DFT results

r²SCAN+SOC run on intermetallic VSn (P6/mmm, no. 191) (remark: doubtful: the average over energy may be far from the value at the Fermi level itself, and can even change the other way) finished: DOS within ~0.2 eV of EF = 0.763 states/eV per atom